| Compound | Symmetry | Theory | Remark | Energy relative to the Cmcm structure [meV/atom] |
|---|---|---|---|---|
| HCrO2 | Pnma | DFT (PBEsol) | doubtful: it includes the strain energy of another functional's geometry | -21.25 |
| CuSe | F-43m | PET-OMAD-S (machine-learned potential) | doubtful: it includes the strain energy of another functional's geometry | 18.64 |
| AuO2 | P42/mnm | MACE-MPA-0 (machine-learned potential) | doubtful: it includes the strain energy of another functional's geometry | -159.2 |
| TiFeO3 | R3c | PW91 | doubtful: it includes the strain energy of another functional's geometry | -105.3 |